At the GFN1-xTB (tight binding) level, GaAlPAs [Pmm2] (at 3 GPa) shows a volume of 21.3 Å³/atom.

According to HLE17, Sr2SnI6 [R-3m] has a calculated band gap of 2.59 eV.

According to DFT-r2SCAN, CaAu4Sn [F-43m] has an energy of formation of -0.41 eV/atom.

According to DFT-r2SCAN, Cu2TiSeTe2 [Cmc21] has a volume of 21.5 Å³/atom.

According to PET-OMAD-S (machine-learned potential), ordered Ge1.5Si0.5C [Imm2, #44] (under 5 GPa pressure) has a volume of 14.6 Å³/atom.

At the PET-MAD-S 1.6 (machine-learned potential) level, MgInSnSb [P4mm] (-0.75% uniaxial strain along [001]) shows a volume of 25.4 Å³/atom.

At the r2SCAN+D3(BJ) level, C2H8Cl2N4Te2Zn [P-1] shows an energy of formation of -0.35 eV/atom.

At the r2SCAN+D3(BJ) level, La2SnCl2 [R-3m] shows a calculated band gap of 0.34 eV.